{"compound": "ZnRh7", "space_group": "Fm-3m", "method": "PBEsol", "longitudinal speed of sound in a polycrystal [km/s]": 6.138, "transverse speed of sound in a polycrystal [km/s]": 3.397, "elastic Debye temperature [K]": 473.6}
{"compound": "CsTmO2", "space_group": "R-3m", "method": "PBEsol", "longitudinal speed of sound in a polycrystal [km/s]": 4.200, "transverse speed of sound in a polycrystal [km/s]": 2.285, "elastic Debye temperature [K]": 292.2}
{"compound": "Hf3Fe2Ni", "space_group": "I4/mmm", "system": "I4/mmm-ordered, unlike-pair fraction 67%", "method": "PBEsol", "longitudinal speed of sound in a polycrystal [km/s]": 4.541, "transverse speed of sound in a polycrystal [km/s]": 2.248, "elastic Debye temperature [K]": 304.1}
{"compound": "BaCoZn3", "space_group": "Pm-3m", "method": "SevenNet-l3i5 (machine-learned potential)", "longitudinal speed of sound in a polycrystal [km/s]": 3.891, "transverse speed of sound in a polycrystal [km/s]": 2.036, "elastic Debye temperature [K]": 242.8}